Compound; Space group; Method; Result
gold scandium ruthenium oxide Au₂ScRuO₆; #74; r2SCAN meta-GGA; "ρ 8.52 g/cm³; signed distance to the hull of all other phases (positive above) 55 meV atom⁻¹; cohesive energy 4.76 eV per atom; total density of states (TDOS) at E_F 0.27 per eV per atom"
copper manganese oxide Cu₅MnO₄; #123; r2SCAN+U; "ρ 5.61 g/cm³; signed distance to the hull of all other phases (positive above) 220 meV atom⁻¹; total density of states (TDOS) at E_F 0.18 per eV per atom"
calcium lanthanum oxide Ca₂La₂O₅; #12; r2SCAN meta-GGA; "ρ 4.69 g/cm³; signed distance to the hull of all other phases (positive above) 185 meV atom⁻¹; cohesive energy 6.21 eV per atom"
MoTiSe₂S₂; #156; r2SCAN+rVV10; "ρ 5.02 g/cm³; signed distance to the hull of all other phases (positive above) 23 meV atom⁻¹; cohesive energy 4.87 eV per atom; total density of states (TDOS) at E_F 0.15 per eV per atom"
ZrNb₂MnFe₄ intermetallic; #160; r2SCAN meta-GGA; "ρ 7.90 g/cm³; signed distance to the hull of all other phases (positive above) 71 meV atom⁻¹; cohesive energy 5.10 eV per atom; total density of states (TDOS) at E_F 0.79 per eV per atom"
bismuth titanium oxide BiTi₂O₆; #15; r2SCAN+rVV10; "ρ 6.02 g/cm³; signed distance to the hull of all other phases (positive above) 17 meV atom⁻¹; cohesive energy 5.92 eV per atom"
Ti₃CoSe₆S₂; #12; r2SCAN+rVV10; "ρ 5.01 g/cm³; signed distance to the hull of all other phases (positive above) 78 meV atom⁻¹; cohesive energy 4.55 eV per atom; total density of states (TDOS) at E_F 0.33 per eV per atom"
YAgTa2Te6; P-1; r2SCAN+rVV10; "ρ 7.77 g/cm³; signed distance to the hull of all other phases (positive above) 50 meV atom⁻¹; cohesive energy 4.56 eV per atom; total density of states (TDOS) at E_F 0.40 per eV per atom"